Computed values

With r2SCAN+rVV10, we obtain for I4/mcm V5Si3(110) on Fm-3m Ag(110) an interface separation energy of 2.48 J m-2, a shortest interatomic distance across the interface of 2.47 Å and a ΔΦ (film relative to the substrate) of -0.14 eV.
With r2SCAN+rVV10, we obtain for trigonal Mg(OH)2 (0001) on rutile IrO2 (101) (remark: this method missed its lab check) a zero-frequency relative permittivity of the film in the normal direction of 4.20.
Calculations on Ti4P3 on Si(001) with r²SCAN yield an interface energy per unit area of 1.25 J m-2.
With r2SCAN+rVV10, we obtain for monoclinic Bi2Se3O10 (110) on orthorhombic CuSbS2 (001) an interface separation energy of 0.23 J m-2, a shortest interatomic distance across the interface of 2.10 Å and a dipole potential step across the interface of -0.71 eV.